Calculated properties

Calculations on electron carriers in double perovskite Sr2CaTeO6 with HSE06 + SOC yield a 300 K Seebeck coefficient when doped to 1e+18 carriers per cubic centimeter of -400 μV/K, a 300 K Seebeck coefficient when doped to 1e+19 carriers per cubic centimeter of -210 μV/K and a 300 K Seebeck coefficient when doped to 1e+20 carriers per cubic centimeter of -67 μV/K. Calculations on electrons in TeF4 (P212121) with HSE06 + SOC yield a 300 K Seebeck coefficient when doped to 1e+18 carriers per cubic centimeter of -610 μV/K, a 300 K Seebeck coefficient when doped to 1e+19 carriers per cubic centimeter of -414 μV/K, a 300 K Seebeck coefficient when doped to 1e+20 carriers per cubic centimeter of -231 μV/K and a 300 K Seebeck coefficient when doped to 1e+21 carriers per cubic centimeter of -89 μV/K. With HSE06 + SOC, we obtain for hole-type charge carriers in O6 Sc1 Ta1 Ti1 (P42nm) a 300 K Seebeck coefficient when doped to 1e+18 carriers per cubic centimeter of 582 μV/K, a 300 K Seebeck coefficient when doped to 1e+19 carriers per cubic centimeter of 384 μV/K, a 300 K Seebeck coefficient when doped to 1e+20 carriers per cubic centimeter of 195 μV/K and a 300 K Seebeck coefficient when doped to 1e+21 carriers per cubic centimeter of 53 μV/K. Calculations on holes in KBrF4 (I4/mcm) with r2SCAN + SOC (remark: The holes are so heavy that they may hop rather than move in bands, which the calculation assumes) yield a 300 K Seebeck coefficient when doped to 1e+18 carriers per cubic centimeter of 850 μV/K, a 300 K Seebeck coefficient when doped to 1e+19 carriers per cubic centimeter of 651 μV/K, a 300 K Seebeck coefficient when doped to 1e+20 carriers per cubic centimeter of 452 μV/K and a 300 K Seebeck coefficient when doped to 1e+21 carriers per cubic centimeter of 250 μV/K. Calculations on holes in SrCa5S6 (C2/m) with HSE06 + SOC yield a 300 K Seebeck coefficient when doped to 1e+18 carriers per cubic centimeter of 519 μV/K, a 300 K Seebeck coefficient when doped to 1e+19 carriers per cubic centimeter of 324 μV/K, a 300 K Seebeck coefficient when doped to 1e+20 carriers per cubic centimeter of 151 μV/K and a 300 K Seebeck coefficient when doped to 1e+21 carriers per cubic centimeter of 57 μV/K. Calculations on electrons in Ba(PF6)2 (P-4m2) with r2SCAN + SOC yield a 300 K Seebeck coefficient when doped to 1e+18 carriers per cubic centimeter of -438 μV/K, a 300 K Seebeck coefficient when doped to 1e+19 carriers per cubic centimeter of -245 μV/K and a 300 K Seebeck coefficient when doped to 1e+20 carriers per cubic centimeter of -87 μV/K. Calculations on electron carriers in O6 Sc1 Te1 Y1 (P-31c) with HSE06 + SOC yield a 300 K Seebeck coefficient when doped to 1e+18 carriers per cubic centimeter of -648 μV/K, a 300 K Seebeck coefficient when doped to 1e+19 carriers per cubic centimeter of -450 μV/K, a 300 K Seebeck coefficient when doped to 1e+20 carriers per cubic centimeter of -256 μV/K and a 300 K Seebeck coefficient when doped to 1e+21 carriers per cubic centimeter of -92 μV/K. With r2SCAN + SOC, we obtain for hole-type charge carriers in stannite Cu2CdSiTe4 (remark: The undoped crystal's own electrons and holes change the coefficient by 10 μV/K or more up to 10¹⁸ per cm³ at 600 K and up to 10¹⁹ at 900 K, and the second set's often at heavier doping and lower temperature too. Those values hang on the gap, and on giving electrons and holes the same relaxation time. r2SCAN usually makes a gap too narrow. HSE06 gives these bands a gap of 1.10 eV) a 300 K Seebeck coefficient when doped to 1e+18 carriers per cubic centimeter of 440 μV/K, a 300 K Seebeck coefficient when doped to 1e+19 carriers per cubic centimeter of 248 μV/K, a 300 K Seebeck coefficient when doped to 1e+20 carriers per cubic centimeter of 94 μV/K and a 300 K Seebeck coefficient when doped to 1e+21 carriers per cubic centimeter of 35 μV/K. Calculations on electron carriers in C1 Ca1 F1 K1 O3 (P-6m2) with r2SCAN + SOC yield a 300 K Seebeck coefficient when doped to 1e+18 carriers per cubic centimeter of -431 μV/K, a 300 K Seebeck coefficient when doped to 1e+19 carriers per cubic centimeter of -238 μV/K and a 300 K Seebeck coefficient when doped to 1e+20 carriers per cubic centimeter of -82 μV/K. Calculations on electron carriers in Ba1 O4 Te1 (P21/c) with HSE06 + SOC yield a 300 K Seebeck coefficient when doped to 1e+18 carriers per cubic centimeter of -420 μV/K, a 300 K Seebeck coefficient when doped to 1e+19 carriers per cubic centimeter of -228 μV/K, a 300 K Seebeck coefficient when doped to 1e+20 carriers per cubic centimeter of -79 μV/K and a 300 K Seebeck coefficient when doped to 1e+21 carriers per cubic centimeter of -18 μV/K. Calculations on hole-type charge carriers in Cd5 S4 Te1 (I-4m2) with r2SCAN + SOC (remark: The undoped crystal's own electrons and holes change the coefficient by 10 μV/K or more up to 10¹⁸ per cm³ at 900 K, and the second set's often at heavier doping and lower temperature too. Those values hang on the gap, and on giving electrons and holes the same relaxation time. r2SCAN usually makes a gap too narrow. HSE06 gives these bands a gap of 1.21 eV) yield a 300 K Seebeck coefficient when doped to 1e+18 carriers per cubic centimeter of 496 μV/K, a 300 K Seebeck coefficient when doped to 1e+19 carriers per cubic centimeter of 305 μV/K, a 300 K Seebeck coefficient when doped to 1e+20 carriers per cubic centimeter of 177 μV/K and a 300 K Seebeck coefficient when doped to 1e+21 carriers per cubic centimeter of 67 μV/K. Calculations on electron carriers in Lu3 O6 Sc1 (R-3) with HSE06 + SOC yield a 300 K Seebeck coefficient when doped to 1e+18 carriers per cubic centimeter of -389 μV/K, a 300 K Seebeck coefficient when doped to 1e+19 carriers per cubic centimeter of -200 μV/K and a 300 K Seebeck coefficient when doped to 1e+20 carriers per cubic centimeter of -63 μV/K.